Computed values

According to transition-state theory on r²SCAN+rVV10, the reaction Mo(NtBu)2(NMe2)2 → Mo(NtBu)2(NMe2)* + NMe2* (Mo(NtBu)2(NMe2)2 = bis(tert-butylimido)bis(dimethylamido)molybdenum) at a full inhibitor layer of ethanol (bound by EtOH → C2H5O* + ½ H2; 6.7 per nm²) on clean TiN (100) facet (1.78 nm² cell, gas at 10 Pa) (remark: not checked against measurements; from a constrained structure, not a true saddle; with estimated vibrations) has a Arrhenius activation energy of the reaction from the adsorbed state (250 °C) of 3.77 eV, a log10 of the prefactor of the reaction from the adsorbed state in s⁻¹ (250 °C) of 8.6, a log10 of the rate constant of the reaction from the adsorbed state in s⁻¹ (250 °C) of -27.8 and a log10 of the reaction probability per collision (250 °C) of -42.3.
According to transition-state theory on optB88-vdW//r²SCAN+rVV10, the reaction Ru(acac)2(CO)2 → Ru(acac)(CO)2* + acac* (with further changes of bonds; Ru(acac)2(CO)2 = bis(acetylacetonato)dicarbonylruthenium) on bare C54-TiSi2(001) slab (1.57 nm² cell, gas at 10 Pa) (remark: r2SCAN+rVV10 missed its lab check on sticking probabilities; a higher saddle may lie on the way; a lower, reacted state exists; crowded by its periodic images; includes a rearrangement of the surface; its electronic state is in doubt; other bonds change too; the adsorbed molecule has a nearly broken bond; the slab has a lower form) has a Arrhenius activation energy of the reaction from the adsorbed state (250 °C) of 1.13 eV, a log10 of the rate constant of the reaction from the adsorbed state in s⁻¹ (250 °C) of 4.0 and a log10 of the forward rate per site in s⁻¹, ignoring the reverse reaction (250 °C) of 3.8.
At the transition-state theory on r²SCAN+rVV10 level, the reaction O-H* + HfCp2Cl2 → O-Hf(C5H5)2Cl* + HCl (HfCp2Cl2 = dichlorobis(cyclopentadienyl)hafnium) on (0001) surface of β-Si3N4 with 6.0 OH and 6.0 NH groups per square nanometre (1.50 nm² cell, gas at 10 Pa) (remark: this method missed its lab check on sticking probabilities; the saddle may be that of another motion; the slab has a lower form) shows a Arrhenius activation energy of the reaction from the adsorbed state (250 °C) of 0.78 eV, a log10 of the prefactor of the reaction from the adsorbed state in s⁻¹ (250 °C) of 12.9, a log10 of the rate constant of the reaction from the adsorbed state in s⁻¹ (250 °C) of 5.4, a log10 of the reverse rate constant in s⁻¹ (250 °C) of 9.6 and a log10 of the reaction probability per collision (250 °C) of -5.9.
At the transition-state theory on ωB97M-V//r²SCAN+rVV10 level, the reaction [CO2]H* + RuO4 → [CO2]ORuO2(OH)* at a full inhibitor layer of HCOOH (bound by HCOOH + OH* → CHO2* + H2O; 1.4 per nm²), less one molecule per cell, on methylated amorphous SiO2 (a model of SiOCH), with 2.8 Si-CH3 and 1.4 OH per nm² (1.45 nm² cell, gas at 10 Pa) (remark: not checked against measurements; one patch of a glass that a learned potential made; the slab may have a lower form; with estimated vibrations) shows a Arrhenius activation energy of the reaction from the adsorbed state (250 °C) of 1.08 eV, a log10 of the rate constant of the reaction from the adsorbed state in s⁻¹ (250 °C) of 1.5, a log10 of the reverse rate constant in s⁻¹ (250 °C) of -22.1 and a log10 of the reaction probability per collision (250 °C) of -9.6.
According to transition-state theory on HSE06-D3(BJ)//r²SCAN+rVV10, the reaction [C6H4N3]* + MoCl5 → Cl* + [C6H4N3]MoCl4 at a full inhibitor layer of benzotriazole (bound by benzotriazole + OH* → C6H4N3* + H2O; 3.6 per nm²) on a-Al2O3 with a surface OH coverage of 7.2 per nm² (1.11 nm² cell, gas at 10 Pa) (remark: not checked against measurements; from a constrained structure, not a true saddle; one patch of a glass that a learned potential made; the slab has a lower form; with estimated vibrations) has a Arrhenius activation energy of the reaction from the adsorbed state (400 °C) of 2.56 eV, a log10 of the rate constant of the reaction from the adsorbed state in s⁻¹ (400 °C) of -8.8 and a log10 of the reaction probability per collision (400 °C) of -20.3.
According to transition-state theory on optB88-vdW//r²SCAN+rVV10, the reaction BuCN → C5H8N* + H* (by C-H scission; BuCN = pentanenitrile) on bare Mo(110) (1.12 nm² cell, gas at 10 Pa) (remark: r2SCAN+rVV10 missed its lab check on sticking probabilities) has a Arrhenius activation energy of the reaction from the adsorbed state (250 °C) of 0.71 eV, a log10 of the rate constant of the reaction from the adsorbed state in s⁻¹ (250 °C) of 5.4, a log10 of the reverse rate constant in s⁻¹ (250 °C) of 5.9 and a log10 of the reaction probability per collision (250 °C) of 0.0.
At the transition-state theory on optB88-vdW//r²SCAN+rVV10 level, the reaction Hf(NMe2)4 → HfC8H24N4(H)* (in which the surface's O-H bond parts, with what it took from the surface in brackets; Hf(NMe2)4 = tetrakis(dimethylamido)hafnium) at a full inhibitor layer of methoxytrimethylsilane (bound by SiMe3(OMe) + H* → SiC3H9* + CH4O; 2.5 per nm²) on a-HfO2 with a surface OH coverage of 6.7 per nm² (1.19 nm² cell, gas at 10 Pa) (remark: not checked against measurements; an unconfirmed saddle; one patch of a glass that a learned potential made; with estimated vibrations) shows a Arrhenius activation energy of the reaction from the adsorbed state (250 °C) of 0.30 eV, a log10 of the rate constant of the reaction from the adsorbed state in s⁻¹ (250 °C) of 8.3 and a log10 of the forward rate per site in s⁻¹, ignoring the reverse reaction (250 °C) of 0.9.
According to transition-state theory on optB88-vdW//r²SCAN+rVV10, the reaction SiMe3(NMe2) → C5H14NSi* + H* (by C-H scission, on the surface's metal atoms; SiMe3(NMe2) = (dimethylamino)trimethylsilane) on tungsten (110) surface with an ordered (2×1) oxygen adlayer in three-fold hollows at half-monolayer coverage (1.13 nm² cell, gas at 10 Pa) (remark: r2SCAN+rVV10 missed its lab check on sticking probabilities; a lower path may exist) has a Arrhenius activation energy of the reaction from the adsorbed state (250 °C) of 0.27 eV, a log10 of the rate constant of the reaction from the adsorbed state in s⁻¹ (250 °C) of 11.0, a log10 of the reverse rate constant in s⁻¹ (250 °C) of 12.0 and a log10 of the reaction probability per collision (250 °C) of -0.1.
At the transition-state theory on rev-vdW-DF2//r²SCAN+rVV10 level, the reaction [C2H3O2]* + Ru(dmbd)(CO)3 → [C2H3O2]Ru(dmbd)(CO)2* + CO (Ru(dmbd)(CO)3 = tricarbonyl(2,3-dimethylbutadiene)ruthenium) at a full inhibitor layer of acetic acid (bound by AcOH → C2H3O2* + ½ H2; 6.7 per nm²), less one molecule per cell, on bare Cu(111) surface (1.48 nm² cell, gas at 10 Pa) (remark: not checked against measurements; an unconfirmed saddle; with estimated vibrations) shows a Arrhenius activation energy of the reaction from the adsorbed state (250 °C) of 2.04 eV, a log10 of the rate constant of the reaction from the adsorbed state in s⁻¹ (250 °C) of -8.6, a log10 of the reverse rate constant in s⁻¹ (250 °C) of 7.4 and a log10 of the reaction probability per collision (250 °C) of -23.4.
At the transition-state theory on optB88-vdW//r²SCAN+rVV10 level, the reaction HfCl4 → HfCl3* + Cl* at a full inhibitor layer of bis(dimethylamino)dimethylsilane (bound by SiMe2(NMe2)2 → SiC6H17N2* + ½ H2; 1.2 per nm²) on bare Pt(111) surface (1.67 nm² cell, gas at 10 Pa) (remark: not checked against measurements; with estimated vibrations) shows a Arrhenius activation energy of the reaction from the adsorbed state (250 °C) of 0.41 eV, a log10 of the rate constant of the reaction from the adsorbed state in s⁻¹ (250 °C) of 9.1, a log10 of the reverse rate constant in s⁻¹ (250 °C) of 11.4 and a log10 of the forward rate per site in s⁻¹, ignoring the reverse reaction (250 °C) of 4.1.
At the transition-state theory on r²SCAN+rVV10 level, the reaction O-H* + Ru(chd)(CO)3 → O-Ru(CO)3(chd·H)* (Ru(chd)(CO)3 = tricarbonyl(1,3-cyclohexadiene)ruthenium) on a-MoO3 surface (4.1 OH nm⁻²) representing the native oxide of molybdenum (1.46 nm² cell, gas at 10 Pa) (remark: this method missed its lab check on sticking probabilities; an electron probably moves on adsorption; one patch of a glass that a learned potential made; with estimated vibrations) shows a Arrhenius activation energy of the reaction from the adsorbed state (250 °C) of 0.85 eV, a log10 of the prefactor of the reaction from the adsorbed state in s⁻¹ (250 °C) of 12.6, a log10 of the rate constant of the reaction from the adsorbed state in s⁻¹ (250 °C) of 4.4 and a log10 of the forward rate per site in s⁻¹, ignoring the reverse reaction (250 °C) of -1.0.
According to transition-state theory on HSE06-D3(BJ)//r²SCAN+rVV10, the reaction O-H* + HfCl4 → O-HfCl3* + HCl at a full inhibitor layer of ethanol (bound by EtOH + OH* → C2H5O* + H2O; 4.1 per nm²), less one molecule per cell, on a-TiO2 with a surface OH coverage of 4.1 per nm² (1.46 nm² cell, gas at 10 Pa) (remark: not checked against measurements; from a constrained structure, not a true saddle; one patch of a glass that a learned potential made; the products lie above the transition state; with estimated vibrations) has a Arrhenius activation energy of the reaction from the adsorbed state (250 °C) of 0.78 eV, a log10 of the rate constant of the reaction from the adsorbed state in s⁻¹ (250 °C) of 5.6 and a log10 of the reaction probability per collision (250 °C) of 0.0.
According to transition-state theory on r²SCAN+rVV10, the reaction thiophene → C4H4S* (with its ring open) on bare Ru(0001) surface (1.01 nm² cell, gas at 10 Pa) (remark: this method missed its lab check on sticking probabilities) has a Arrhenius activation energy of the reaction from the adsorbed state (250 °C) of 0.21 eV, a log10 of the prefactor of the reaction from the adsorbed state in s⁻¹ (250 °C) of 13.5, a log10 of the rate constant of the reaction from the adsorbed state in s⁻¹ (250 °C) of 11.5, a log10 of the reverse rate constant in s⁻¹ (250 °C) of 0.9 and a log10 of the reaction probability per collision (250 °C) of 0.0.
At the transition-state theory on rev-vdW-DF2//r²SCAN+rVV10 level, the reaction O-H* + Hf(OtBu)4 → O-Hf(OtBu)3* + tBuOH (Hf(OtBu)4 = tetrakis(tert-butoxo)hafnium) on Cu2O(100) surface bearing 5.6 bridging OH groups per nm², representing the native oxide of copper (1.43 nm² cell, gas at 10 Pa) (remark: this method missed its lab check on sticking probabilities; crowded by its periodic images; includes a rearrangement of the surface) shows a Arrhenius activation energy of the reaction from the adsorbed state (250 °C) of 0.19 eV and a log10 of the rate constant of the reaction from the adsorbed state in s⁻¹ (250 °C) of 11.4.
According to transition-state theory on ωB97M-V//r²SCAN+rVV10, the reaction Ge-H* + BCl3 → Ge-Cl* + BHCl2 on Ge(100)-(2×1):H with one H per dimer atom (1.28 nm² cell, gas at 10 Pa) (remark: r2SCAN+rVV10 missed its lab check on sticking probabilities) has a Arrhenius activation energy of the reaction from the adsorbed state (250 °C) of 0.50 eV, a log10 of the rate constant of the reaction from the adsorbed state in s⁻¹ (250 °C) of 7.8, a log10 of the reverse rate constant in s⁻¹ (250 °C) of 6.1 and a log10 of the reaction probability per collision (250 °C) of -7.1.
According to transition-state theory on HSE06-D3(BJ)//r²SCAN+rVV10, the reaction O-H* + HfCp2Me2 → O-Hf(C5H5)2Me* + CH4 (HfCp2Me2 = bis(cyclopentadienyl)dimethylhafnium) on a-Ta2O5 with a surface OH coverage of 4.7 per nm² (1.27 nm² cell, gas at 10 Pa) (remark: r2SCAN+rVV10 missed its lab check on sticking probabilities; one patch of a glass that a learned potential made; the saddle covers only part of the step; the slab has a lower form) has a Arrhenius activation energy of the reaction from the adsorbed state (250 °C) of 0.35 eV, a log10 of the rate constant of the reaction from the adsorbed state in s⁻¹ (250 °C) of 9.1, a log10 of the reverse rate constant in s⁻¹ (250 °C) of -9.8 and a log10 of the reaction probability per collision (250 °C) of 0.0.
According to transition-state theory on optB88-vdW//r²SCAN+rVV10, the reaction Ru(EtCp)2 → C14H17Ru* + H* (by C-H scission; Ru(EtCp)2 = bis(ethylcyclopentadienyl)ruthenium) at a full inhibitor layer of butanethiol (bound by BuSH + OH* → C4H9S* + H2O; 5.7 per nm²), less one molecule per cell, on wurtzite-structure (B4) CoO(0001) with 5.7 bridging OH per nm², standing in for the native oxide of cobalt (1.40 nm² cell, gas at 10 Pa) (remark: not checked against measurements; from a constrained structure, not a true saddle; this method nearly closes the oxide's gap; with estimated vibrations) has a Arrhenius activation energy of the reaction from the adsorbed state (250 °C) of 3.18 eV, a log10 of the rate constant of the reaction from the adsorbed state in s⁻¹ (250 °C) of -17.5 and a log10 of the reaction probability per collision (250 °C) of -29.0.